Simulation summary

When an O atom (bonded to 2 In and 1 Ga; 3.15 Å from the defect) at an O vacancy (charge 0; the missing O was bonded to 2 In and 1 Zn; nearest metals In at 1.8 Å, In at 1.9 Å, Zn at 2.0 Å, Ga at 3.0 Å and Zn at 3.4 Å) in a-InGaZnO₄ model prepared by cooling at 3 K/ps is calculated with r2SCAN meta-GGA (remark: not checked against measurements; a learned potential made the glass; with the core hole its sign may differ), the initial-state O 1s binding-energy shift (relative to its element's mean in the defect-free film) is -0.04 eV and the initial-state O 1s binding-energy shift (relative to the same atom without the defect) is 0.16 eV.